Calculated properties

* gallium nitride, Li-Si pair (Li<sub>Ga</sub>–Si<sub>Ga</sub>), charge 0, spin 1/2, about Cs symmetry, nucleus: Ga with 4 N at 1.93 to 1.95 Å, 1.94 Å from the atom with the most spin: r2SCAN on HSE06 geometries ⁶⁹Ga nuclear quadrupole coupling eQV_zz/h 12.9 MHz, net spin within the atom's Voronoi cell -0.005 electrons
* bare monoclinic HfO2(001), ordered monolayer of the thiol C11H22S (R-SH → RS* + H*, R = undec-10-enyl, H* on a surface anion), 3.79 molecules per nm², 1 per cell: optB88-vdW on rev-vdW-DF2 geometries (remark: this kind of calculation missed its lab check; such changes were mostly too negative; the surface may rebuild to a lower form) work function change upon coating (vacuum level shift, no band bending) -0.22 eV
* gas-phase reaction Mo((CH3)3CN)2(N(CH3)2)2 + SiH3OH → Mo((CH3)3CN)2(N(CH3)2)(OSiH3) + HN(CH3)2, second reactant: a molecular model of a lone silanol, in its smallest model; surface modeled: silica: transition-state theory with Eckart tunneling on PBE0-D3(BJ)//ωB97X-D3(BJ) (remark: not checked against measurements; overstated, as the saddle lies below the reactants) log10 k<sub>HPL</sub> at 100 °C (k in cm³/molecule/s) -14.6, log10 k<sub>HPL</sub> at 200 °C (k in cm³/molecule/s) -14.9, log10 k<sub>HPL</sub> at 300 °C (k in cm³/molecule/s) -15.1, log10 k<sub>HPL</sub> at 400 °C (k in cm³/molecule/s) -15.2
* regular Si-Si bond with added H near the interface of SiO<sub>2</sub> on Si<sub>0.5</sub>Ge<sub>0.5</sub>(001) strained to Si, distance from interface 1 into the Si<sub>0.5</sub>Ge<sub>0.5</sub>: 1.6 Å: DFT-r2SCAN (remark: one site in one model; shallow levels aren't counted; its depth differs with its charge) stable defect charge at E<sub>F</sub> − E<sub>V</sub> = 0, with E<sub>V</sub> that of Si<sub>0.5</sub>Ge<sub>0.5</sub> 1 e, stable charge state at the CBM of Si<sub>0.5</sub>Ge<sub>0.5</sub> -1 e
* aluminum nitride, B-Si pair (B<sub>Al</sub>–Si<sub>Al</sub>), charge -1, C1 symmetry, local vibrational mode: the 4th highest of 4, in a phonon gap: DFT-r2SCAN (remark: its lab check passed, but had no case like this) change in harmonic wavenumber when the defect's boron-11 atom is replaced by boron-10 5.1 cm⁻¹
* reaction Ir(cod)(Cp)* → Ir(cyclo[CCH2CH2CHCHCH2CH2CH])(Cp)* + H* on Ir(211) precovered with 1.6 (Cp) per nm², 1.82 nm² cell, cod: 1,5-cyclooctadiene: harmonic transition-state theory on optB88-vdW//rev-vdW-DF2 (remark: the same calculation in rev-vdW-DF2 missed its lab check on clean surfaces' barriers; the barrier may be far too high, as the path may not begin at the reactant's lowest pose; any barrier to entering the layer is left out; may be too fast, as any rise to the separated fragments isn't counted) log10(reaction probability per collision from the gas) at 300 °C, site blocking by the layer ignored 0.0
* amorphous In-Zn mixed oxide with a molar In-to-Zn ratio of 1:2, O atom (bonded to 2 In and 2 Zn; 2.92 Å from the defect) at an O vacancy holding one H (charge +1; as H on metal; the missing O was bonded to 1 In and 3 Zn; nearest metals Zn at 1.7 Å, In at 1.9 Å, Zn at 2.2 Å, Zn at 2.7 Å and In at 3.3 Å): DFT-r2SCAN (remark: such values missed their lab check; a learned potential made the glass) ¹⁷O quadrupole coupling constant (C_Q) 1.67 MHz, quadrupole asymmetry parameter η 0.35
* 5-atom palladium cluster on the (111) surface of silver: r2SCAN+rVV10 (remark: this method missed its lab check; reactions weren't searched for, so a lower one may exist) energy of a surface-bond-breaking form relative to the ground-state intact form -0.54 eV